Calculated properties

| compound | symmetry | functional | calculated lowest direct bandgap [eV] |
|---|---|---|---|
| YLuTaNbO8 | P2 | LDA | 3.731 |